First-principles data

compound; symmetry; theory; result
CrTiBr6; No. 163; r2SCAN+rVV10; magnetic moment 0.0 μB/atom
BaAuF5; No. 67; DFT (r2SCAN); magnetic moment 0.0 μB/atom
ordered Rb0.2Li0.8F; No. 129; r2SCAN0; formation energy -3.1 eV/atom
Na3FeO4; No. 31; r2SCAN+U; volume 14 Å³/atom